hexagonal Ga3Pd2U (P6/mmm, #191) by PBEsol+D3(BJ) (remark: not the ground state) → density of states within about 0.2 eV of the Fermi level 1.499 states/eV per atom, spin polarisation near the Fermi level 75.52 %, largest spin moment on one atom 2.044 μB; vs measured: Ga3Pd2U (BaB2Pt3 type, P63/mmc): ordered moment = 0.5 μB (for U, neutron diffraction)
tetragonal Al2Pt4MnCr (P4/mmm, #123), using the CrMnRh4Al2 cell parameters by DFT-HSE06 → density of states within about 0.2 eV of the Fermi level 0.436 states/eV per atom, spin polarisation near the Fermi level -21.04 %, largest spin moment on one atom 4.211 μB
hexagonal PdCo6Rh (P-6m2, #187) by DFT-r2SCAN → density of states within about 0.2 eV of the Fermi level 0.750 states/eV per atom, spin polarisation near the Fermi level -60.38 %, largest spin moment on one atom 1.973 μB
trigonal Al2MoNb3C2 (P3m1, #156) by HSE12s → density of states within about 0.2 eV of the Fermi level 0.310 states/eV per atom, shear modulus (Hill average) 129.4 GPa, Young's modulus (Hill average) 319.0 GPa, elastic constant C11 352.3 GPa, elastic constant C12 95.47 GPa, elastic constant C13 144.0 GPa
tetragonal BiY2O2 (I4/mmm, #139), at a pressure of 7.5 GPa by DFT-r2SCAN → density of states within about 0.2 eV of the Fermi level 0.112 states/eV per atom
tetragonal Al5Cu3NiCo (P4mm, #99) by vdW-DF-C09 → density of states within about 0.2 eV of the Fermi level 0.281 states/eV per atom, spin polarisation near the Fermi level -11.82 %, largest spin moment on one atom 0.483 μB
trigonal ZnPt2Si2 (P-3m1, #164), at a pressure of 8 GPa by rVV10 → density of states within about 0.2 eV of the Fermi level 0.325 states/eV per atom
orthorhombic BiIn3Cu2 (Fmm2, #42) by WC → density of states within about 0.2 eV of the Fermi level 0.394 states/eV per atom
RhCu2Al4 (Cmmm), +2% biaxial strain in the (001) plane by DFT (LDA) → density of states within about 0.2 eV of the Fermi level 0.243 states/eV per atom
tetragonal Co2BeSi (P4/mmm, #123) by r²SCAN+SOC → density of states within about 0.2 eV of the Fermi level 0.388 states/eV per atom
monoclinic Co2Ti4ScY (Pm, #6), at a pressure of 10 GPa by SOGGA11 (remark: doubtful: the average over energy may be far from the value at the Fermi level itself, and can even change the other way) → density of states within about 0.2 eV of the Fermi level 1.203 states/eV per atom
orthorhombic In3Nb5 (Cmmm, #65) by HISS → density of states within about 0.2 eV of the Fermi level 0.428 states/eV per atom
tetragonal Mn2NbZrGe2 (P4mm, #99) by DFT (LDA) → density of states within about 0.2 eV of the Fermi level 0.647 states/eV per atom, spin polarisation near the Fermi level -0.31 %, largest spin moment on one atom 1.989 μB
cubic Fe3CrTe4 (P-43m, #215), (001)-plane biaxial strain: -3%, cell clamped out of plane by DFT-r2SCAN → density of states within about 0.2 eV of the Fermi level 0.777 states/eV per atom, spin polarisation near the Fermi level 5.87 %, largest spin moment on one atom 2.649 μB
monoclinic NiPtCo6 (C2/m, #12), [100] axis strained uniaxially by -2.4% by DFT-PBEsol → density of states within about 0.2 eV of the Fermi level 1.017 states/eV per atom, spin polarisation near the Fermi level -67.67 %, largest spin moment on one atom 1.730 μB, energy relative to the unstrained cell 5.233 meV/atom, uniaxial stress, positive in tension -6.621 GPa
ZnPb4S2Se3 (I-4m2), on the lattice of ZnHg4S2Se3 by DFT-r2SCAN → density of states within about 0.2 eV of the Fermi level 0.126 states/eV per atom
tetragonal Ta2Se (P4/nmm, #129), (001)-plane biaxial strain: -3%, cell clamped out of plane by r²SCAN+D3(BJ) → density of states within about 0.2 eV of the Fermi level 0.642 states/eV per atom, mean in-plane stress, positive in tension -13.29 GPa
cubic Mo3Sb (Pm-3n, #223), +1% (001) biaxial strain by AM05 → density of states within about 0.2 eV of the Fermi level 0.711 states/eV per atom
hexagonal PdS (P6_3/mmc, #194) by DFT (LDA) → density of states within about 0.2 eV of the Fermi level 0.445 states/eV per atom, mean Fermi velocity 4.153 10⁵ m/s, shear modulus (Hill average) 9.30 GPa, Young's modulus (Hill average) 27.37 GPa, elastic constant C11 170.4 GPa, elastic constant C12 165.8 GPa
orthorhombic GaInAsSb (Pmmn, #59) by PBEsol+D3(BJ) (remark: doubtful) → density of states within about 0.2 eV of the Fermi level 0.337 states/eV per atom
tetragonal Ga2Al4FeSc2 (I4/mmm, #139), using the Sc2FeAl4Si2 cell parameters by DFT-HSE06 → density of states within about 0.2 eV of the Fermi level 0.323 states/eV per atom, shear modulus (Hill average) 59.66 GPa, Young's modulus (Hill average) 152.3 GPa, elastic constant C11 200.2 GPa, elastic constant C12 74.25 GPa, elastic constant C13 63.02 GPa
InAg2SnBi (C2/m) by r²SCAN+SOC → density of states within about 0.2 eV of the Fermi level 0.405 states/eV per atom
tetragonal Sn2Mn2Sm (I4/mmm, #139), using the SmMn2Ge2 cell parameters by HISS → density of states within about 0.2 eV of the Fermi level 0.203 states/eV per atom, spin polarisation near the Fermi level -20.08 %, largest spin moment on one atom 5.060 μB
monoclinic MoWTi2C4 (C2/m, #12) by DFT-HSE06 → density of states within about 0.2 eV of the Fermi level 0.240 states/eV per atom
orthorhombic InAu6Sb (Pmm2, #25), [100] axis strained uniaxially by -3% by DFT-PBEsol (remark: doubtful: the k-mesh, or the interpolation on it, may be too coarse) → density of states within about 0.2 eV of the Fermi level 0.325 states/eV per atom
tetragonal PtZrGe2 (P4/nmm, #129), at a pressure of 2 GPa by DFT-PBEsol → density of states within about 0.2 eV of the Fermi level 0.472 states/eV per atom
hexagonal InGeP (P6_3mc, #186) by MS2 → density of states within about 0.2 eV of the Fermi level 0.383 states/eV per atom
monoclinic PdFeZr4P2 (Pm, #6) by DFT-r2SCAN → density of states within about 0.2 eV of the Fermi level 0.801 states/eV per atom
famatinite Cu3SbS4 (I-42m, #121), [110] axis strained uniaxially by +1.6% by DFT (LDA) → density of states within about 0.2 eV of the Fermi level 0.214 states/eV per atom
Hf2S3Se (Fmm2), at 12 GPa by HSEsol → density of states within about 0.2 eV of the Fermi level 0.329 states/eV per atom
monoclinic Cr2Lu2C3 (C2/m, #12), +1.6% (100) biaxial strain by DFT-PBEsol (remark: doubtful: the average over energy may be far from the value at the Fermi level itself, and can even change the other way) → density of states within about 0.2 eV of the Fermi level 0.604 states/eV per atom
orthorhombic ZnSc3C (Cmcm, #63) by DFT-r2SCAN → density of states within about 0.2 eV of the Fermi level 1.054 states/eV per atom